First-principles data

Crystal & Theory & Remark & Result \\
\hline
CH$_{3}$N(CH$_{2}$)CH$_{2}$_ads on molybdenum (110) & rev-vdW-DF2 & this method missed its lab check & formation energy (against CH4(g), NH3(g) and H2(g)) 1.61 eV \\
the gas-phase reaction Sb(SiH3)3 → Sb(SiH3)2 + SiH3 & r2SCAN-D4//PBE0-D3(BJ) & - & bond dissociation enthalpy at 298 K 233.8 kJ/mol \\